DFT results

Compound & System & Functional & Remark & ¹⁷O QCC (C_Q) [MHz] & EFG asymmetry parameter η \\
\hline
amorphous InGaZnO4 (cooled at 3 K/ps) & O atom (bonded to 3 Ga; 3.20 Å from the defect) at an O vacancy (charge +2; the missing O was bonded to 2 In, 1 Ga and 1 Zn; nearest metals In at 2.4 Å, In at 2.5 Å, Zn at 2.5 Å, Ga at 2.9 Å and Ga at 3.4 Å) & r2SCAN & such values missed their lab check; a learned potential made the glass & 6.09 & 0.42 \\